Simulation summary

SnHg2ZnTe4 (R3m)
functional: HSE06
formation energy: -0.26 eV atom⁻¹

gallium aluminum nitride (Ga2AlN3) (P31m, No. 157)
functional: PET-OMat-S (machine-learned potential)
mean κ_lat (T = 300 K): 104.8 W/(m K)
phonon thermal conductivity perpendicular to the c-axis at 300 K: 107.5 W/(m K)
c-axis κ_lat at 300 K: 99.38 W/(m K)
mean phonon thermal conductivity κ_ph at 300 K, excluding phonon-isotope scattering: 111.1 W/(m K)

PdPt3 intermetallic (I4/mmm, No. 139), with the lattice vectors of PdCu3
functional: r²SCAN+SOC
N(E) within ~0.2 eV of E_F: 1.188 states/eV per atom
⟨v_F⟩: 3.864 10⁵ m/s

LaHCl2 (P63/mmc, No. 194)
functional: PBEsol0
calculated energy gap: 6.18 eV

ordered Hf0.5Ti0.5Se2 (C2/m, No. 12)
functional: rVV10
volume: 24.2 A^3/atom

AlGa3Se4Te2 (Cm)
functional: PET-MAD-S 1.6+D3(BJ) (machine-learned potential)
formation energy: -0.64 eV atom⁻¹

SrB2C2 (I4/mcm, No. 140)
functional: r²SCAN
hole effective mass (harmonic mean over directions): 0.513 m₀

MoGeSi (P4/mmm, No. 123)
functional: LDA
N(E) within ~0.2 eV of E_F: 0.158 states/eV per atom

PbCd3Se2S2 (C2, No. 5)
functional: r²SCAN
mean nearest-neighbour (NN) distance of selenium for a coordination number of 4: 2.735 Å
mean nearest-neighbour (NN) distance of sulfur for a coordination number of 4: 2.624 Å

ScAl2N3 (I-4m2), -1.5% uniaxial strain along [100]
functional: r²SCAN
softest optical mode frequency at q = 0 (negative if unstable): 207.1 cm⁻¹
mean κ_lat (T = 300 K): 99.38 W/(m K)
phonon thermal conductivity perpendicular to the c-axis at 300 K: 123.8 W/(m K)
mean phonon thermal conductivity κ_ph at 300 K, excluding phonon-isotope scattering: 99.46 W/(m K)

B2NP (P-4m2, No. 115), biaxially strained by +2.4% in the (110) plane, cell otherwise fixed
functional: GGA-PBEsol
strain-induced change in total energy: 17.39 meV/atom
mean in-plane stress σ_∥ (positive = tensile): 13.10 GPa

Ag2CdGeSeTe3 (Cm, No. 8)
functional: HSE06
calculated minimum direct energy gap: 0.576 eV
hole effective mass (harmonic mean over directions): 0.192 m₀